We ran r2SCAN ΔSCF on r2SCAN+rVV10 geometries on a W atom (in a molecule with no bond to the surface; bonded to 4 N) of intact adsorbed W(NtBu)2(NMe2)2 on silanol-terminated SiO2 (α-cristobalite, (101) face) with 4.9 single ≡Si–OH sites per nm² (areal coverage of 0.61 per square nanometer) (remark: not checked against measurements; less sure for a transition metal in a compound) and found that its core-level W 4f7/2 binding-energy shift (relative to W bonded to 4 N in gaseous W(NtBu)2(NMe2)2) is 0.61 eV, its initial-state part of the W 4f7/2 shift (relative to W bonded to 4 N in gaseous W(NtBu)2(NMe2)2) is 1.18 eV and its final-state (screening) part of the W 4f7/2 shift (relative to W bonded to 4 N in gaseous W(NtBu)2(NMe2)2) is -0.57 eV.